DFT results

1. amorphous InGaZnO4, O atom (bonded to 1 In, 1 Ga and 2 Zn; 3.02 Å from the defect) at an O vacancy (charge 0; the missing O was bonded to 1 Ga and 3 Zn; nearest metals Ga at 1.5 Å, Zn at 1.5 Å, Zn at 2.6 Å, Zn at 2.7 Å and Ga at 3.6 Å): HSE06 on r²SCAN geometries (remark: such values missed their lab check; a learned potential made the glass) nuclear quadrupole coupling constant C_Q of ¹⁷O 3.42 MHz